DFT results

Crystal & Symmetry & Case & measured & Functional & Remark & Calculated E$_{gap}$ [eV] \\
\hline
Lu$_{2}$O$_{2}$Te & P$\bar{3}$m1 & -0.5% (10$\bar{1}$0) biaxial strain & - & DD-RSH-CAM+SOC & - & 1.05 \\
BaMgCdGe$_{2}$ & F222 & - & - & PBEsol & - & 0.00 \\
CrCo$_{2}$Ni$_{2}$ & C2/m & - & - & PBEsol+SOC & doubtful & 0.00 \\
Hf2RhAl3 & R-3m & - & - & HSE06 & - & 0.00 \\
TlSbBr$_{6}$ & C2/m & - & - & TASK & - & 1.41 \\
ordered In$_{0.25}$Ga$_{0.25}$Al$_{0.5}$N & Amm2 & -1.5% biaxial strain in the (001) plane & - & vdW-DF3-opt2 & - & 1.64 \\
InSbO$_{4}$ & C2/m & - & - & HSE06 & - & 2.67 \\
TiPtAuCu & I$\bar{4}$m2 & - & - & MS2 & - & 0.00 \\
Ni6In2N & Fm-3m & - & - & HISS & - & 0.00 \\
ZnVF$_{6}$ & P312 & cell parameters taken from ZnNbF$_{6}$ & - & r²SCAN+rVV10 & - & 0.48 \\
Hf$_{2}$Mo & Cmcm & ε_[010] = +1%, uniaxial & - & WC & - & 0.00 \\
ZnSnP2 & P-4m2 & +2% biaxial strain in the (001) plane, other dimensions held & unstrained ZnSnP2 (I-42d): band gap 1.66 eV & HSE06 & - & 1.21 \\
AlBNP & Pmc2$_{1}$ & - & - & GW (G₀W₀@r²SCAN) & - & 1.77 \\
TaNbVW & F-43m & - & - & HSE06 & - & 0.00 \\
BaSrFe2C6 & Fm-3m & - & - & HSE06 & - & 0.00 \\
MgPb$_{2}$S$_{3}$ & P3m1 & - & - & CAM-B3LYP & - & 4.01 \\
Ag$_{2}$CuSbS$_{4}$ & I$\bar{4}$ & cell parameters taken from Ag$_{2}$CuAsS$_{4}$ & - & HSE06 & - & 1.11 \\
SnWS4 & Cm & - & - & r²SCAN+rVV10+SOC & - & 0.00 \\
AlS & P6$_{3}$/mmc & at 1.5 GPa & - & optPBE-vdW & - & 1.55 \\
SrPdAg$_{4}$ & F$\bar{4}$3m & - & - & HSE06 & - & 0.00 \\
stannite-type Cu$_{2}$CdGeTe$_{4}$ & - & - & - & MS1 & - & 0.00 \\
CoIn$_{4}$ & Ccce & cell parameters taken from CoSn$_{4}$ & - & HSE06 & - & 0.00 \\
Ta & Im-3m & +2.4% uniaxial strain along [111] & unstrained Ta (Im-3m): band gap 0 eV (a metal, no gap) & HISS+SOC & - & 0.00 \\
Rb$_{2}$Sc$_{2}$F$_{4}$Br$_{3}$Cl & I4mm & - & - & DD-RSH-CAM & - & 7.77 \\